Computed values

DLPNO-CCSD(T)/CBS//B3LYP-D4 plus ωB97M-V/SMD solvation gives the aqueous reaction HF + GeH(GeH3)2(SiH3) → GeHF(GeH3)2 + SiH4 (undissociated molecules at 1 mol/L in pure water, no explicit solvent) (remark: checked against only a few measurements; the continuum hydrates HF too weakly) a Gibbs free energy of reaction at 25 °C of -19.7 kJ/mol.
PBE0-D3(BJ)/SMD//B3LYP-D4 predicts that the conversion of H3PO4 and Ge(OH)3(SGeH3) to P(O)(OH)2(OGe(OH)3) and SH(GeH3) in aqueous medium (purely implicit solvation in pure water, undissociated molecules at 1 M) (remark: checked against only a few measurements) has a Gibbs free energy of reaction at 25 °C of 14.5 kJ/mol.